HSE run on alpha-Al2O3 in R-3c, Fe on Al's site finished: shortest Fe–O bond length, q = +2 = 1.80 angstrom, off-center distance of the Fe dopant, charge state +2 = 0.08 angstrom, shortest Fe–O bond length, q = +1 = 1.84 angstrom, off-center distance of the Fe dopant, charge state +1 = 0.07 angstrom, shortest Fe–O bond length, q = 0 = 1.91 angstrom, off-center distance of the Fe dopant, charge state 0 = 0.08 angstrom
HSE run on MgO in Fm-3m, interstitial Fe finished: shortest Fe–O bond length, q = +3 = 1.81 angstrom, shortest Fe–O bond length, q = +2 = 1.79 angstrom, shortest Fe–O bond length, q = +1 = 1.77 angstrom, shortest Fe–O bond length, q = 0 = 1.74 angstrom